First-principles data

We ran HSE06 on r2SCAN geometries on an O atom (bonded to 2 In and 2 Ga; 2.80 Å from the defect) at interstitial H (charge -1; as a hydroxyl; nearest metals Ga at 2.3 Å, Ga at 2.6 Å, In at 2.9 Å, Ga at 2.9 Å and Zn at 3.0 Å) in amorphous InGaZnO4 generated with a cooling rate of 270 K/ps (remark: such values missed their lab check; a learned potential made the glass; metals trap two of the electrons, and in HSE06 such forms are almost never as stable as charge +1; includes a lasting rearrangement of the glass) and found that its quadrupole coupling C_Q of ¹⁷O is 2.02 MHz.